{"compound": "Ge1 S2", "space_group": "P4_2/nmc", "system": "iodine substitutional on sulfur (I_S), 1-in-16 replacement", "method": "r²SCAN+D3(BJ)", "substitutional energy [eV]": 1.6}
{"compound": "C1 O2 Ti6", "space_group": "P-31m", "system": "boron substitutional on oxygen (B_O), 1-in-6 replacement", "method": "MACE-MPA-0 (machine-learned potential)", "substitutional energy [eV]": 4.6}
{"compound": "Cu3 Sn1", "space_group": "P6_3/mmc", "system": "molybdenum substitutional on tin (Mo_Sn), 1-in-6 replacement", "method": "r2SCAN", "substitutional energy [eV]": 2.1}
{"compound": "Rh1 V7", "space_group": "I4/mmm", "system": "zirconium substitutional on vanadium (Zr_V) (next to 1 Rh and 13 V), 1-in-28 replacement", "method": "r2SCAN", "substitutional energy [eV]": 1.5}